Computed values

With r²SCAN, with faces that a learned potential relaxed and DFT didn't, we obtain for YPd5Tl2 (space group I4/mmm) (face: (0 0 1)) a 5 nm particle formation energy from slabs optimized with a machine learning potential rather than DFT of -0.283 eV atom⁻¹.

With r²SCAN+rVV10, with faces that a learned potential relaxed and DFT didn't, we obtain for La3BiN (space group Cmcm) a 5 nm particle formation energy from slabs optimized with a machine learning potential rather than DFT of -0.974 eV atom⁻¹.

With r²SCAN, with faces that a learned potential relaxed and DFT didn't, we obtain for HfZrCo2Al8Sb4 (space group I4/mmm) (face: (0 0 1)) a 5 nm particle formation energy from slabs optimized with a machine learning potential rather than DFT of 0.042 eV atom⁻¹.

With r²SCAN+rVV10, with faces that a learned potential relaxed and DFT didn't, we obtain for CsTi6SnBi3 (space group C2/m) a 5 nm particle formation energy from slabs optimized with a machine learning potential rather than DFT of -0.264 eV atom⁻¹.

With r²SCAN, with faces that a learned potential relaxed and DFT didn't, we obtain for Al2V4O13 (space group C2/m) a 5 nm particle formation energy from slabs optimized with a machine learning potential rather than DFT of -2.641 eV atom⁻¹.

Calculations on BaCu2O4 (space group P4/mnc) with r²SCAN+U, with faces that a learned potential relaxed and DFT didn't yield a 5 nm particle formation energy from slabs optimized with a machine learning potential rather than DFT of -1.268 eV atom⁻¹.

Calculations on LaPtGa (space group Pnma) with r²SCAN+rVV10, with faces that a learned potential relaxed and DFT didn't yield a 5 nm particle formation energy from slabs optimized with a machine learning potential rather than DFT of -0.893 eV atom⁻¹.

With r²SCAN+rVV10, with faces that a learned potential relaxed and DFT didn't, we obtain for MgIn2Te3 (space group R3m) a 5 nm particle formation energy from slabs optimized with a machine learning potential rather than DFT of -0.438 eV atom⁻¹.

Calculations on CaCoGe (space group P4/nmm) with r²SCAN, with faces that a learned potential relaxed and DFT didn't yield a 5 nm particle formation energy from slabs optimized with a machine learning potential rather than DFT of -0.272 eV atom⁻¹.

With r²SCAN+rVV10, with faces that a learned potential relaxed and DFT didn't, we obtain for Na3AsTe3 (space group P213) a 5 nm particle formation energy from slabs optimized with a machine learning potential rather than DFT of -0.644 eV atom⁻¹.

With r²SCAN, with faces that a learned potential relaxed and DFT didn't, we obtain for Cs8LaIr7O24 (space group R-3m) a 5 nm particle formation energy from slabs optimized with a machine learning potential rather than DFT of -1.290 eV atom⁻¹.

With r²SCAN, with faces that a learned potential relaxed and DFT didn't, we obtain for LiNb6N3S6 (space group P-31m) a 5 nm particle formation energy from slabs optimized with a machine learning potential rather than DFT of -1.164 eV atom⁻¹.

Calculations on LiCo2Ni (space group Immm) with r²SCAN, with faces that a learned potential relaxed and DFT didn't yield a 5 nm particle formation energy from slabs optimized with a machine learning potential rather than DFT of 0.225 eV atom⁻¹.

With r²SCAN, with faces that a learned potential relaxed and DFT didn't, we obtain for Ta3V14S32 (space group P-3m1) a 5 nm particle formation energy from slabs optimized with a machine learning potential rather than DFT of -1.020 eV atom⁻¹.

Calculations on Rb2BaSc9Hf6N18 (space group P-31m) with r²SCAN, with faces that a learned potential relaxed and DFT didn't yield a 5 nm particle formation energy from slabs optimized with a machine learning potential rather than DFT of -1.776 eV atom⁻¹.

With r²SCAN+rVV10, with faces that a learned potential relaxed and DFT didn't, we obtain for La2GeTe (space group P4_2/mmc) (face: (0 0 1)) a 5 nm particle formation energy from slabs optimized with a machine learning potential rather than DFT of -1.271 eV atom⁻¹.